According to DFT-LDA, Al incorporated on the Si sublattice in Hg4SiSe6 (Cc) (substituted fraction x = 1/4) has a calculated gap between filled and empty levels of 0.000 eV.

At the revM06 level, a neutral O vacancy (4-fold site) in In6ReO12 (R-3) (38-atom cell) shows a calculated gap between filled and empty levels of 3.113 eV, a net spin moment of the cell of 2 μB and a largest spin moment on one atom of 0.949 μB.

According to HSE06 hybrid DFT, Si incorporated on the Sb sublattice (10-fold site) in RbKAuSb (Amm2) (substituted fraction x = 1/8) has a calculated gap between filled and empty levels of 0.735 eV, a net spin moment of the cell of 1 μB and a largest spin moment on one atom of 0.206 μB.

According to r2SCAN meta-GGA, O incorporated on the N sublattice (next to 3 Ta and 3 V) in Ta2NbVN4 (P-6m2) (substituted fraction x = 1/16) has a calculated gap between filled and empty levels of 0.000 eV.